First-principles data

According to DFT (r2SCAN), ReB (Cmcm) has a B_0 of 358 GPa.
According to the RPA on formation and cohesion (on r²SCAN's orbitals), Ti2TaCN2 (Immm) (remark: from hcp Ti) has an ACFDT-RPA formation energy of -1.35 eV per atom.
According to DFT (r2SCAN), spinel Sn₃N₄ (Fd3̄m) has a shear elastic modulus of 107 GPa and a Young's modulus of 270 GPa. Experimentally, it has a shear modulus of 64 GPa (γ, spinel, nanoindentation).
According to r²SCAN+U, MnPoO₃ (Pnma) has an atomic volume of 13.1 Å³ per atom.
At the DFT (r2SCAN) level, MnTi₂Sc (Cmcm) shows an atomic volume of 18.6 Å³ per atom.
According to r²SCAN+U, LiCu3O4 (C2/m) has a max. AM spin splitting of 0.47 eV, an average altermagnetic (AM) splitting of opposite-spin bands of 0.068 eV and an energy gain of the most stable altermagnetic configuration over the lowest non-altermagnetic one of 0.0 meV per magnetic atom.
According to r²SCAN+rVV10, VBi₂CsO₆ (Pca2₁) has an E_form of -1.94 eV per atom.
According to hybrid DFT (HSE06), Mg₃SeO₆ (R3̄) has a calculated band gap of 4.61 eV.
According to DFT (r2SCAN), AlAgF₅(101̄) (C2/c) has an ionization potential of 8.83 eV.
According to r²SCAN+rVV10, CsKAg4Te2Se (P4/nmm) has a ρ of 6.16 g cm⁻³, a formation energy ΔE_cp relative to the most competing phases of 87 meV per atom and an atomisation energy per atom of 2.95 eV per atom.
At the DFT (r2SCAN) level, Ti₆Ge (P6₃/m) shows a net spin moment of 0.00 μB/atom.
At the DFT (r2SCAN) level, BeMn₃Nb₃Si₂ (P6̄2m) shows a ρ of 6.62 g cm⁻³, a formation energy ΔE_cp relative to the most competing phases of 11 meV per atom, an atomisation energy per atom of 5.16 eV per atom and an electronic DOS g(E_F) of 0.28 per eV per atom.
At the DFT (r2SCAN) level, Rb3CdO2(NO3) (C2/c) shows an E_form of -1.10 eV per atom.
At the LAK level, ordered CaMg₁.₅Zn₀.₅P₂ (P3̄m1) shows a net spin moment of 0.00 μB/atom.
According to r²SCAN+rVV10, BeZnMgS₃ (R3m) has a net spin moment of 0.00 μB/atom.
According to DFT (r2SCAN), TiMn3Co8Si4 (Pm-3m) has an E_form of -0.54 eV per atom.